Calculated properties

compound; symmetry; method; result
tetragonal SrPd4In6; I-42m; r2SCAN meta-GGA; "NN Pd–In separation 2.66 Å; NN Sr–Pd separation 3.35 Å"
monoclinic Ti4V3; P2_1/m; r2SCAN meta-GGA; NN Ti–V separation 2.63 Å